At the transition-state theory on RPBE with r2SCAN+rVV10's prefactor level, one adsorbed Cu atom on an Ta(100) substrate (remark: the same calculation in r2SCAN+rVV10 missed its lab check on barriers) shows a per-path rate constant for hopping in the lowest-barrier direction at 25 °C of 2700 s⁻¹, a per-path rate constant for hopping in the lowest-barrier direction at 100 °C of 180000 s⁻¹, a per-path rate constant for hopping in the lowest-barrier direction at 250 °C of 2.1e+07 s⁻¹ and a per-path rate constant for hopping in the lowest-barrier direction at 400 °C of 2.9e+08 s⁻¹.

According to transition-state theory on r2SCAN+rVV10, one adsorbed Ge atom on an Mo(110) substrate (remark: this method missed its lab check on barriers) has a per-path rate constant for hopping in the lowest-barrier direction at 25 °C of 18 s⁻¹, a per-path rate constant for hopping in the lowest-barrier direction at 100 °C of 3200 s⁻¹, a per-path rate constant for hopping in the lowest-barrier direction at 250 °C of 1.2e+06 s⁻¹ and a per-path rate constant for hopping in the lowest-barrier direction at 400 °C of 3.2e+07 s⁻¹.